Calculations on baddeleyite (ZrO2) ((001)-plane biaxial strain: -1.5%) with GGA-PBEsol yield a conduction-band effective mass of 1.41 m0. With GLLB-SC, we obtain for Zn2As2O7 (space group C2/m) (at 3 GPa) a conduction-band effective mass of 0.32 m0. With WC, we obtain for trigonal Zn2SeTe (space group P3m1, #156) a conduction-band effective mass of 0.06 m0. Calculations on cubic perovskite RbZnF3 ((111)-plane biaxial strain: +1%) with PW91 yield a conduction-band effective mass of 0.42 m0. Calculations on KBeSb (space group P63/mmc) with LAK yield a conduction-band effective mass of 0.49 m0. Calculations on orthorhombic InGaAlP3 (space group Imm2, #44) with WC (remark: doubtful) yield a conduction-band effective mass of 0.16 m0. Calculations on rhombohedral In8TeSSe6 (space group R3m, #160) with r2SCAN+D3(BJ) yield a conduction-band effective mass of 0.11 m0. Calculations on monoclinic YBiH2O4 (space group Pm, #6) with GGA-PBE yield a conduction-band effective mass of 0.52 m0. Calculations on orthorhombic WMoO6 (space group Amm2, #38) (+2.25% shear deformation between [010] and [001]) with GGA-PBE (remark: doubtful) yield a conduction-band effective mass of 0.46 m0. With GGA-PBEsol, we obtain for rhombohedral NiO (space group R-3m, #166) ((11-20)-plane biaxial strain: +2%) (remark: doubtful) a conduction-band effective mass of 0.94 m0. Calculations on rhombohedral Li2TaSbO6 (space group R3, #146) (+2.4% biaxial (11-20) strain at constant perpendicular cell length) with GGA-PBEsol (remark: doubtful) yield a conduction-band effective mass of 0.64 m0. Calculations on tetragonal InAlPSb (space group P-4m2, #115) with r²SCAN yield a conduction-band effective mass of 0.11 m0. Calculations on monoclinic InAlSe2 (space group Cm, #8) (-2% [100] uniaxial strain) with GLLB-SC yield a conduction-band effective mass of 0.28 m0. With GGA-PBEsol, we obtain for rhombohedral ScInO3 (space group R32, #155) a conduction-band effective mass of 0.35 m0. With GGA-PBE, we obtain for monoclinic GeSi2O6 (space group C2, #5) (+1.2% [100] uniaxial strain) a conduction-band effective mass of 0.54 m0. Calculations on orthorhombic GeF2 (space group Pnma, #62) ((001)-plane biaxial strain: +1.5%) with PBE+D3(BJ) yield a conduction-band effective mass of 1.05 m0. With GGA-PBE, we obtain for monoclinic PtPdSe2S2 (space group P21/c, #14) ((001)-plane biaxial strain: +1.6%) (remark: doubtful: it relaxed to a cell whose proportions differ from the given one's by over 8%) a conduction-band effective mass of 0.93 m0. With GGA-PBEsol, we obtain for rhombohedral Sr2Cl2BrI (space group R3m, #160) ((0001)-plane biaxial strain: +1.2%) a conduction-band effective mass of 0.35 m0. With LDA, we obtain for monoclinic Si8CGe7 (space group C2, #5) a conduction-band effective mass of 0.27 m0. Calculations on trigonal K3NaTe2O6 (space group P-3, #147) ((0001)-plane biaxial strain: -1.2%) with r2SCAN+D4 yield a conduction-band effective mass of 1.17 m0. With GGA-PBE, we obtain for orthorhombic AlNbO4 (space group Imm2, #44) (remark: doubtful) a conduction-band effective mass of 1.60 m0. With GGA-PBEsol, we obtain for YTaO4 (space group P-4m2) (remark: doubtful) a conduction-band effective mass of 0.65 m0. With GGA-PBEsol, we obtain for spinel Mg2GeO4 (+2% biaxial (110) strain at constant perpendicular cell length) a conduction-band effective mass of 0.30 m0. Calculations on trigonal BaSrMg4Sb4 (space group P-3m1, #164) (lattice fixed to that of BaSrMg4Bi4) with GGA-PBE yield a conduction-band effective mass of 0.34 m0. With RPBE, we obtain for Zr4Co4Sb3As (space group P-43m) (remark: doubtful) a conduction-band effective mass of 1.97 m0. With GGA-PBE, we obtain for trigonal Mn2BiBr (space group P3m1, #156) a conduction-band effective mass of 0.36 m0. As measured, SiC (P63mc) has an electron mass of 0.36 m_e (4H, 300 K). With GGA-PBE, we obtain for 4H-SiC (space group P63mc) a conduction-band effective mass of 0.36 m0. Calculations on Ga4SeS3 (space group Pm) with GGA-PBEsol (remark: doubtful) yield a conduction-band effective mass of 0.37 m0. With GGA-PBE, we obtain for monoclinic Ga2AlBN4 (space group Pm, #6) a conduction-band effective mass of 0.35 m0. With LDA, we obtain for a sheet of WTe2 (-0.75% biaxial strain in its plane) a conduction-band effective mass of 0.32 m0. With GGA-PBEsol, we obtain for fergusonite YNbO4 (space group C2/c) (remark: doubtful) a conduction-band effective mass of 1.33 m0. With GGA-PBEsol, we obtain for rhombohedral Li4AsCl (space group R-3m, #166) a conduction-band effective mass of 0.21 m0.